VPdS2 (#72) / HSE06 hybrid DFT / computed bandgap energy 0.00 eV
Ag5In (P-62m) / r2SCAN meta-GGA / closest Ag–Ag contact distance 2.92 angstrom / shortest Ag–In bond length 2.93 angstrom